[rev-vdW-DF2] F at a subsurface interstitial site of the Si/Ti-terminated Ti5Si3(0001) surface, 2.1 F/nm², most stable site at depth ≤ 2.15 Å (remark: not fully relaxed): Δz of F from the topmost clean-surface atoms (positive outward) = -1.29 Å, minimum F–Ti interatomic distance = 2.23 Å, Bader charge of the fluorine atom = -0.88 e
[r²SCAN+rVV10] O-precovered W(110) (θ_O = 0.5 ML, 2×1, threefold hollows) after F adsorption to a coverage of 14.2 nm⁻², 1.13 nm² surface cell (remark: a rebuilt layer, which a real surface needn't reach; from a provisional projection): bond-averaged F-W ICOHP for added F atoms with W coordination number 1 = -6.81 eV, ICOBI-derived mean bond order of F–W bonds formed by added F having 1 W in the first coordination shell = 0.81
[r²SCAN+rVV10//rev-vdW-DF2] bond scission in MoOCl3* yielding MoOCl2* + Cl* on Si-terminated Mo3Si(110) after adsorption of an additional 17.7 Si atoms nm⁻², surface cell area 1.35 nm² (remark: this method puts whole depositions too far uphill; the surface itself rearranges; an adsorbed state may be short-lived; the search may have missed a lower arrangement of the layer): reaction energy with each species adsorbed separately = -0.72 eV
[TASK on r²SCAN+rVV10 geometries] orthorhombic (Pca2_1) Hf0.5Zr0.5O2(001) ferroelectric capacitor with Ti-terminated TiN(111) electrodes at zero bias, abrupt-interface monodomain model, ordered alloy 8 cation planes thick, TiN (rock salt) epitaxially strained to the film, P vs. cubic fluorite, added H coverage of 1/2 per outermost cation at the upper interface, P toward the upper interface (remark: not checked against measurements): out-of-plane E-field in the film (negative if depolarizing) = 2.8 MV/cm
[DD-RSH-CAM] ordered In0.5Al0.5P [P-4m2, tetragonal], Zr-for-In substitution (remark: a lower state may be missing; this method missed its lab check on levels): luminescence band width at 300 K for capture of a hole by the defect with charge 0 = 0.24 eV
[ωB97M-V/SMD//B3LYP-D4] first TS in the Ge-O bond-breaking reaction of HF2⁻(aq) with the GeO2 model cluster Ge(OH)3-OGe(OH)3, 4 further explicit waters, etchant at 1 mol/L, associative path; at this point: Ge-F forms: Wiberg bond order between the central Ge and the leaving O = 0.71, IAO-derived charge of the germanium center = 1.76 e, IAO charge on the leaving O = -0.93 e, Wiberg bond order of the Ge–F bond being formed = 0.13
[rev-vdW-DF2] Ir(111), with a quarter layer of O in fcc hollows (2×2), band of the bend of CH bonded to two C and Pt (mixed with the bend of CH bonded to two C, Ir and Pt; the 2nd highest in wavenumber of 6 such; one mode per cell) at the reacting site after the step Pt(MeCp)Me3 → C9H15Pt* + H* (Pt(MeCp)Me3 dissociates at a C-H bond of the ring's methyl), 1.0 nm² cell (remark: not checked against measurements; the product may have lower forms): surface-normal component of the infrared intensity per cell = 0.0 km/mol
[DFT (PBEsol)] RuO2 (ruthenium dioxide) [P42/mnm, tetragonal], rutile type, tensile loading in the [110] direction, transverse and shear stresses relaxed (remark: not checked against measurements; in r2SCAN an instability sets in before the peak): engineering strain corresponding to the ideal tensile strength = 6.9 %